gas-phase dissociative ionization e⁻ + BBr3(thf) → BBr2(thf) + Br⁺ + 2 e⁻, thf: tetrahydrofuran by PBE0-D3(BJ)//ωB97X-D3(BJ) (remark: not checked against measurements) -> thermodynamic threshold energy at 0 K 15.81 eV
Rh in Fm3̄m, free-standing [111] NW (diameter 0.43 nm), 7 atoms per repeat by r²SCAN (remark: not checked against measurements; magnetic here, unlike the bulk, perhaps spuriously) -> per-atom excess energy E_exc vs. bulk (0 K) 2.160 eV/atom, energy relative to bulk, normalised to the nominal surface area (T = 0 K) 2.71 J/m²
a-InGaZnO₄ at a low density of 5.24 g/cm³, In atom (bonded to 5 O; 3.69 Å from the defect) at an O vacancy (charge +2; the missing O was bonded to 1 In and 2 Ga; nearest metals Ga at 1.9 Å, Ga at 2.2 Å, In at 2.7 Å, Ga at 3.2 Å and Zn at 3.5 Å) by r²SCAN (remark: not checked against measurements; a learned potential made the glass; without the cell's charged background, about 0.2 eV higher per unit of positive charge; with the core hole its sign may differ) -> initial-state indium 1s core-electron binding energy minus its mean value in the film without defects 0.03 eV, In 1s BE shift (initial state only, same atom, defective minus pristine) 0.04 eV
Al_2 on Si(111):CH₃, one CH₃ per outermost Si atom, lowest form found, unreacted with the surface by HSE06+D3(BJ)//r²SCAN+rVV10 (remark: the same calculation in r2SCAN+rVV10 missed its lab check) -> E_b/n relative to isolated adatoms (positive = attractive) 0.74 eV, single-atom removal energy, referenced to an isolated adatom on the surface 1.49 eV, average binding energy per atom of the supported cluster, free-atom reference (positive = bound) 1.10 eV